Computed values

MgHg3S4 [P-43m]
functional: HSEsol
theoretical least direct gap: 1.28 eV
density: 6.43 g/cm³
energy above competing phases: 20 meV/atom

silver niobium selenide (Ag2Nb3Se6) [Pbcn, no. 60]
functional: HSE06
theoretical band gap: 0.00 eV

In16Ga15Si2P31 [P1]
functional: r2SCANh
theoretical band gap: 1.64 eV

Fe-Co-Be compound FeCoBe2 [I4/mmm, no. 139]
functional: r²SCAN
magnetic moment: 0.00 μB/atom

La4FeCo3Si4 [P-42m]
functional: r²SCAN
largest atomic moment: 1.52 μB
magnetisation: 0.02 T
size of the spin polarisation at Fermi level: 30 %

cobalt palladium aluminum telluride (Co21PdAl17Te2) [I4mm, no. 107]
functional: r²SCAN
volume: 12.3 Å³/atom

RaSr2O6 [P-1, no. 2]
functional: r²SCAN
shear modulus: 39 GPa
Young's modulus: 100 GPa

MgCuAgSiTe3Se [Pc, no. 7]
functional: r2SCAN+rVV10
energy above competing phases: 61 meV/atom

LiNi6Ga5O16 [C2]
functional: r²SCAN
shear modulus: 78 GPa
Young's modulus: 206 GPa

Zr2AsO2 [P-3m1]
functional: r²SCAN
volume: 14.9 Å³/atom

lanthanum yttrium thorium nitride (La2YThN4) [R-3m, no. 166]
functional: r²SCAN
density: 7.86 g/cm³
energy above competing phases: 33 meV/atom
cohesive energy: 6.34 eV/atom
states at Fermi level: 0.21 per eV per atom

HfSn2O6 [Pmn21]
functional: HSE06
formation energy: -2.32 eV/atom

niobium antimonide (NbSb2) [C2/m, no. 12]
functional: r²SCAN
theoretical band gap: 0.00 eV

(10-1)-oriented ZnAg2SiO4 surface [Pc, no. 7]
functional: r²SCAN
remark: may be polar
surface energy: 0.83 J/m2

Zn2P [P-3m1]
functional: r²SCAN
density: 4.87 g/cm³
energy above competing phases: 130 meV/atom
cohesive energy: 2.21 eV/atom
states at Fermi level: 0.09 per eV per atom

titanium tin boride (Ti5Sn2B8) [P-3m1, no. 164]
functional: r2SCAN+rVV10
volume: 10.9 Å³/atom